Computed values

Crystal & System & Theory & Remark & NQCC C_Q for Ga-71 [MHz] & EFG asymmetry parameter η \\
\hline
amorphous InGaZnO$_{4}$ & Ga atom (bonded to 5 O; 3.10 Å from the defect) at interstitial H (charge +1; as a hydroxyl; nearest metals Zn at 2.3 Å, Zn at 2.3 Å, Zn at 2.5 Å, In at 2.6 Å and Ga at 2.9 Å) & r²SCAN & such values missed their lab check; a learned potential made the glass; the sign means little, as η is near 1 & -10.8 & 0.92 \\